Calculated properties

rhombohedral Ta6Nb6PdPt3 (R3, #146) | MACE-MPA-0 (machine-learned potential) | shear sound speed (polycrystalline) 2.455 km s⁻¹ | Debye temperature from elastic constants 316.9 K
monoclinic In6BiSb2Se3 (C2/m, #12) | DFT-r2SCAN | shear sound speed (polycrystalline) 2.025 km s⁻¹ | Debye temperature from elastic constants 224.0 K
trigonal Nb8Co12GaSiGe2 (P3m1, #156) | PET-OMat-S (machine-learned potential) | shear sound speed (polycrystalline) 3.282 km s⁻¹ | Debye temperature from elastic constants 461.2 K
orthorhombic K2AgAuZrTe4 (C222, #21) | DFT-r2SCAN | shear sound speed (polycrystalline) 1.232 km s⁻¹ | Debye temperature from elastic constants 127.6 K